DFT results

[PBEsol] Sc5SbTe5 in #2, neutral missing Sc atom (v_Sc) (site 3 of 3), 33-atom supercell, referenced to the pure elements: ΔEf = 1.82 eV